Computed values

Compound & Symmetry & Functional & Elastic shear modulus [GPa] & Modulus of elasticity [GPa] \\
\hline
CsAlTe2 & C2/c & r²SCAN+rVV10 & 6 & 17 \\